Computed values

InGaSSe, 2D slab
functional: revPBE
mean in-plane Young's modulus of the sheet: 55.63 N/m

Ge₇Si₃ in R3m, at 0.5 GPa
functional: DFT (LDA)
hole mass (harmonic mean over directions): 0.119 m_e